Computed values

crystal & system & theory & remark & QCC C_Q for In-115 [MHz] & electric field gradient asymmetry parameter \\
\hline
amorphous InGaZnO4 & In atom (bonded to 5 O; 3.04 Å from the defect) at interstitial H (charge +1; as a hydroxyl; nearest metals Ga at 2.4 Å, In at 2.5 Å, In at 2.7 Å, In at 2.9 Å and In at 3.0 Å) & r2SCAN & such values missed their lab check, which had only other elements; a learned potential made the glass; the sign means little, as η is near 1 & -160 & 0.99 \\